Calculated properties

We ran HSE06 on Cᵢ migration in zircon (ZrSiO₄) (path: the lowest for long-range travel along one line, charge -2) (remark: a rival form or path lies close; not checked against measurements) and found that its lowest principal value of the migration dipole tensor, P_saddle − ⟨P_ground⟩ with the ground state averaged over its orientations (positive when it dilates the lattice) is -22.8 eV, its ΔP2 (ΔP1 ≤ ΔP2 ≤ ΔP3), principal values of the saddle-point elastic dipole minus the orientation-averaged ground-state dipole, positive = expansive is -8.5 eV and its largest eigenvalue of ΔPij = Pij(saddle) − ⟨Pij(ground state)⟩ averaged over orientations (positive for lattice expansion) is -1.3 eV.
We ran rev-vdW-DF2 on r2SCAN+rVV10 geometries on the reaction Si-O + HBr → Si-Br + H-O of one molecule with one Si-O bond in a-SiO₂ (normal density, bond-switching model) (for one 1.63 Å Si–O bond selected for low product energy, attacked Si coordinated by 4 O, leaving O by 2 Si, Si–O–Si angle 133°) (remark: the same calculation in r2SCAN+rVV10 missed its lab check on reaction energies; the glass is a bond-switching model) and found that its energy change on reaction, starting from the free gas and the gas-free glass (negative when favoured) is 0.03 eV.
When a 6-atom Nb cluster on bare β-Si3N4(0001) (lowest form found, unreacted with the surface) is calculated with HSE06+D3(BJ)//r2SCAN+rVV10 (remark: the same calculation in r2SCAN+rVV10 missed its lab check; an atom lies within the surface; rests on an intact structure that is metastable against reacting with the surface; the surface is metastable, as it has a lower form), the average adatom–adatom binding energy per atom of the cluster, isolated-adatom reference (positive = attractive) is -0.42 eV.
When the gas-phase oxidative addition Ni(CO)3 + HF → NiHF(CO)3 is calculated with CCSD(T)//ωB97X-D3(BJ) (remark: the same calculation in ωB97M-V missed its lab check on transition metals' reaction enthalpies; a large T1 diagnostic; the path may end in a higher isomer of the product), the H(products) − H(reactants) at 298 K is 81.6 kJ mol⁻¹.
When a chlorine dopant on a carbon site paired with a carbon vacancy defect in 4H-carborundum (4H polytype, charge +3, on the C site with 4 Si at 1.89 Å and the C site with 4 Si at 1.88 to 1.90 Å, atom: C with 4 Si at 1.82 to 1.91 Å, 3.1 Å from the defect) is calculated with HSE06 ΔSCF on r2SCAN geometries (remark: such values missed their lab check), the C 1s XPS chemical shift vs. the equivalent site in the defect-free crystal is 1.46 eV and the C 1s core-level shift with respect to the site-averaged pristine bulk value is 1.43 eV.
When a ruthenium dopant on an indium site in bixbyite diindium trioxide (S₆-symmetric In site, charge +2, 3 unpaired electrons) is calculated with HSE06 (partly with r2SCAN force constants) + T-matrix (remark: not checked against measurements; the defect's scattering is probably a little low; a charged defect's resonance can depend on the cell's size; leaves out scattering by the defect's spin or reorientation; the change in the bonds probably reaches beyond the atoms calculated), the lowest phonon resonance frequency (sharp or broad resonance) in the scattering phase shifts is 3.2 THz.
When the reaction Bi(CH3)3(g) → Bi(CH3)2* + CH3* (dissociative adsorption; Bi(CH3)2 goes to the P atom and CH3 to the Ga atom) at two bonded surface atoms (bare Ga and bare P) on clean GaP(110) surface (A_cell = 1.25 nm²) is calculated with r2SCAN+rVV10 (remark: charges from the smooth valence density), the total Bader charge of the atoms that came from the gas, at the transition state is 0.16 e and the Bader charge summed over the atoms from the gas phase, adsorbed products is -0.01 e.
We ran r2SCAN+rVV10 on a Si dangling bond (backed by two Si and one O) near the interface of HfO2 on Si(001) (0.6 Å into the Si from interface 2, the lower (001) face of Si against HfO2, total charge 0, reaction: Si• + HCl → Si-Cl + H) (remark: one path at one site in one model; the released atom ends up bonded, not free; not checked against measurements) and found that its energy change from the isolated neutral dangling bond and gaseous HCl to the final state is -0.63 eV.